When SiH2 (Cmcm) is calculated with r²SCAN+rVV10, the formation energy per atom is 0.03 eV/atom.
We ran r²SCAN+rVV10 on Ga3Sr (Cmcm) and found that its formation energy per atom is -0.53 eV/atom.
We ran r²SCAN+rVV10 on InTe (C2/m) and found that its formation energy per atom is -0.39 eV/atom. In the lab, InTe (I4/mcm) shows a formation enthalpy of -17.2 kcal/mol, or -0.373 eV/atom (298 K).
When ThC2 (C2/c) is calculated with r²SCAN+rVV10, the formation energy per atom is -0.39 eV/atom. When ThC2 (monoclinic, C2/c) is measured, the formation enthalpy is -117.2 kJ/mol (298 K).
We ran r²SCAN+rVV10 on BeSr2N2 (I4/mmm) and found that its formation energy per atom is -1.03 eV/atom.
When Zr2HfCl6 (Cm) is calculated with r²SCAN+rVV10, the formation energy per atom is -1.99 eV/atom.
When CuBaSeF (P4/nmm) is calculated with HSE06, the formation energy per atom is -2.23 eV/atom.
We ran r²SCAN+rVV10 on Hg2SbF6 (Cmmm) and found that its formation energy per atom is -2.04 eV/atom.
We ran PBEsol on Sc3ErO6 (Cc) and found that its formation energy per atom is -3.65 eV/atom.
When Pb3TeO4I2 (Amm2) is calculated with r2SCAN, the formation energy per atom is -1.14 eV/atom.
When BiNaS2 (R-3m) is calculated with r²SCAN+rVV10, the formation energy per atom is -0.89 eV/atom.
When CaGe (Cmcm) is calculated with r2SCAN, the formation energy per atom is -0.76 eV/atom.
When Mg3SrLi2 (P6/mmm) is calculated with r2SCAN, the formation energy per atom is -0.04 eV/atom.
When NpPaO6 (Fm-3m) is calculated with PBEsol, the formation energy per atom is -2.91 eV/atom.
When In4Na16S7 (Cmmm) is calculated with r²SCAN+rVV10, the formation energy per atom is -1.01 eV/atom.
When ThYCTe (R3m) is calculated with r2SCAN, the formation energy per atom is -1.02 eV/atom.